Compound & Space group & System & Functional & Remark & Result \\
\hline
a-Si$_{3}$N$_{4}$ with 4.3 NH$_{2}$/nm² and 4.3 NH/nm² & - & MoO2Cl2 adsorbed on a full inhibitor layer of CF3COOH (bound by CF3COOH + NH2* → C2O2F3* + NH3; 3.4 per nm²), less one molecule per cell,, simulation cell cross-section 1.16 nm² & transition-state theory on ωB97M-V//r²SCAN+rVV10 & not checked against measurements; one patch of a glass that a learned potential made; the slab has a lower form; with estimated vibrations & molecular desorption activation energy from the local Arrhenius slope at 400 °C 0.97 eV; log10 of the first-order rate constant for molecular desorption in s⁻¹ at 250 °C 8.6; log10 of the first-order rate constant for molecular desorption in s⁻¹ at 400 °C 10.7; log10 of the first-order rate constant for molecular desorption in s⁻¹ at 550 °C 12.0 \\
amorphous indium zinc oxide with an atomic In:Zn ratio of 5:1 & - & In atom (bonded to 6 O; 3.99 Å from the defect) at interstitial H (charge -1; as a hydroxyl; nearest metals In at 2.7 Å, In at 2.8 Å, In at 2.8 Å, In at 2.8 Å and In at 2.9 Å) & LAK on r²SCAN geometries & such values missed their lab check, which had only other elements; a learned potential made the glass; metals trap two of the electrons, and in HSE06 such forms are almost never as stable as charge +1; includes a lasting rearrangement of the glass & ¹¹⁵In quadrupolar coupling constant C_Q -172 MHz \\
m-HfO$_{2}$ & - & Hf monovacancy (V$_\text{Hf}$), charge -3, spin 1/2, about C1 symmetry, nucleus: Hf with 7 O at 1.95 to 2.28 Å, 4.65 Å from the atom with the most spin & PBEsol on HSE06 geometries & this charge is never the stable one; the isotropic part lacks core polarization & ¹⁷⁷Hf Fermi contact hyperfine interaction 2.27 MHz; ¹⁷⁷Hf anisotropic hyperfine parameter b (A∥ = a + 2b) 0.47 MHz \\
Ta2P & Pnnm & - & optB88-vdW//rev-vdW-DF2 & not checked against measurements & ΔH$_{f}$(298 K) from Ta(s) and P(s, black), harmonic approximation -0.698 eV atom⁻¹ \\
reaction Mo((CH3)3CN)* → MoN* + CH3C(CH3)CH3* on Mo/N-terminated β-Mo2N(001) & - & - & harmonic transition-state theory on rev-vdW-DF2 & this method missed its lab check on barriers; the program warned about an electronic state; the barrier may be too low, as DFT didn't follow the whole path & log10 of the forward rate coefficient in s⁻¹ at 200 °C -2.6; log10 of the forward rate coefficient in s⁻¹ at 300 °C 0.2; log10 of the forward rate coefficient in s⁻¹ at 400 °C 2.2 \\
interstitial H in amorphous In-Ga-Zn-O with an In:Ga:Zn atomic ratio of 1:3:2 & - & realization no. 2 of the 168-atom cell & HSE06 (relaxed in HSE06) + transition-state theory with r²SCAN prefactors & a learned potential made the glass; the activation energy is too high, to judge by measurements & log D (base 10, D in cm²/s) at 100 °C with E$_{F}$ pinned at the CBM and trapping in the -1 charge state -19.2; log D (base 10, D in cm²/s) at 200 °C with E$_{F}$ pinned at the CBM and trapping in the -1 charge state -15.3; log D (base 10, D in cm²/s) at 300 °C with E$_{F}$ pinned at the CBM and trapping in the -1 charge state -12.7; log D (base 10, D in cm²/s) at 400 °C with E$_{F}$ pinned at the CBM and trapping in the -1 charge state -11.0 \\
(O$_{2}$)_i in a-InZnO (In:Zn = 1:2) & - & - & r2SCAN meta-GGA & a learned potential made the glass; not checked against measurements, and a related check on crystals missed & standard deviation of the (0/-2) charge transition level across sites adjacent to voids 0.12 eV; standard deviation of the (0/-1) charge transition level across sites adjacent to voids 0.15 eV; standard deviation of the (-1/-2) charge transition level across sites adjacent to voids 0.27 eV \\
isolated Ru adatom on W(110) with 25% Mo in the top layer & - & - & r²SCAN+rVV10 & the added element's arrangement is assumed & adatom–Mo bond length (shortest) at the lowest-barrier diffusion transition state 2.33 Å; perpendicular height at the transition state for the most favourable hop, referenced to the clean surface's highest atom 1.81 Å; q$_{Bader}$(TS), lowest-barrier hop -0.54 e; magnitude of the adatom's Hirshfeld magnetic moment (spin only) at the easiest hop's transition state 0.00 Bohr magnetons \\